First-principles data

r2SCAN+rVV10 run on mercury antimonide HgSb2 (space group P-3m1, no. 164) finished: density = 8.61 g/cm³, energy above competing phases = 41 meV/atom, cohesive energy = 2.07 eV/atom, states at Fermi level = 0.32 per eV per atom
r²SCAN run on scandium nickel germanide Sc9Ni5Ge8 (space group Immm, no. 71) finished: density = 5.72 g/cm³, energy above competing phases = 61 meV/atom, cohesive energy = 4.93 eV/atom, states at Fermi level = 0.46 per eV per atom
r²SCAN run on zinc indium tin oxide ZnIn2SnO6 (space group R3, no. 146) finished: density = 7.02 g/cm³, energy above competing phases = 40 meV/atom, cohesive energy = 4.43 eV/atom
r²SCAN run on Ba3Pd6Pb5 intermetallic (space group Immm, no. 71) finished: density = 9.76 g/cm³, energy above competing phases = 45 meV/atom, cohesive energy = 3.77 eV/atom, states at Fermi level = 0.56 per eV per atom
r²SCAN run on silver cadmium aluminum sulfide AgCd2AlS4 (space group I-42m, no. 121) finished: density = 4.36 g/cm³, energy above competing phases = 0 meV/atom, cohesive energy = 3.41 eV/atom
r2SCAN+rVV10 run on Y6P5 (space group C2/m) finished: density = 4.28 g/cm³, energy above competing phases = -4 meV/atom, cohesive energy = 5.70 eV/atom, states at Fermi level = 0.23 per eV per atom
r2SCAN+rVV10 run on CuZnGaSe3 (space group C2221) finished: density = 5.53 g/cm³, energy above competing phases = 4 meV/atom, cohesive energy = 3.47 eV/atom
r²SCAN run on scandium indium sulfide ScIn3S6 (space group R3, no. 146) finished: density = 4.38 g/cm³, energy above competing phases = 38 meV/atom, cohesive energy = 3.98 eV/atom
r2SCAN+rVV10 run on MgAg6Sn intermetallic (space group P4/mmm, no. 123) finished: density = 9.22 g/cm³, energy above competing phases = 17 meV/atom, cohesive energy = 3.07 eV/atom, states at Fermi level = 0.29 per eV per atom
r²SCAN run on Zn3BeS4 (space group I-42m) finished: density = 3.81 g/cm³, energy above competing phases = 12 meV/atom, cohesive energy = 3.53 eV/atom
r²SCAN run on manganese gallium nitride Mn3GaN (space group Pm-3m, no. 221) finished: density = 6.52 g/cm³, energy above competing phases = -13 meV/atom, cohesive energy = 3.87 eV/atom, states at Fermi level = 0.53 per eV per atom
r2SCAN+rVV10 run on AgZn5 intermetallic (space group P-62m, no. 189) finished: density = 8.42 g/cm³, energy above competing phases = -9 meV/atom, cohesive energy = 1.97 eV/atom, states at Fermi level = 0.14 per eV per atom
r²SCAN run on potassium vanadium fluoride K2VF5 (space group P4/mmm, no. 123) finished: density = 2.69 g/cm³, energy above competing phases = 16 meV/atom
r²SCAN run on SrCa2Zn4 intermetallic (space group Immm, no. 71) finished: density = 3.96 g/cm³, energy above competing phases = 28 meV/atom, cohesive energy = 1.94 eV/atom, states at Fermi level = 0.84 per eV per atom
r²SCAN run on Ba2FeO4 (space group P21/c) finished: density = 5.54 g/cm³, energy above competing phases = 11 meV/atom, cohesive energy = 5.30 eV/atom
r²SCAN run on TiAl3 intermetallic (space group I4/mmm, no. 139) finished: density = 3.43 g/cm³, energy above competing phases = -68 meV/atom, cohesive energy = 4.30 eV/atom, states at Fermi level = 0.31 per eV per atom [measured: TiAl3 (tetragonal, I4/mmm): density 3.37 g/cm³]